[r²SCAN+rVV10] unsupported 6-cation-layer ZrO2 (010) slab cleaved from the antipolar Pbca phase, planes indexed using lattice constants 10.1, 5.3, 5.1 Å, after adsorption of 2 H2O on each face of the 51 Å² cell (remark: the same calculation in HSE06 missed its lab check; sensitive to the arrangement of H; the k-mesh can miss a band edge): ionisation energy (from the bulk band edge, mean of both faces) = 7.22 eV
[HSE06 on r²SCAN+rVV10 geometries] unsupported 6-cation-layer HfO2 (100) slab cleaved from the antipolar Pbca phase, planes indexed using lattice constants 10.0, 5.2, 5.0 Å, after adsorption of 4 H2O on each face of the 26 Å² cell (remark: not checked against measurements; some molecules are loosely bound and turn easily; sensitive to the arrangement of H; the k-mesh can miss a band edge): ionisation energy (mean of both faces) = 8.64 eV, electron affinity (mean of both faces) = 2.58 eV, theoretical band gap (counting any surface states) = 6.07 eV
[r²SCAN+rVV10] vacuum-separated Hf0.5Zr0.5O2 (001) slab containing 2 cation layers and constructed from the monoclinic structure (space group P21/c), alternately stacked Hf and Zr planes, 2 F replacing one O at a coverage of 2 substitution(s) per 27 Å² cell on each face (remark: the same calculation in HSE06 missed its lab check; the k-mesh can miss a band edge): ionisation energy (from the bulk band edge, face with the higher vacuum level) = 9.80 eV, ionisation energy (from the bulk band edge, face with the lower vacuum level) = 9.69 eV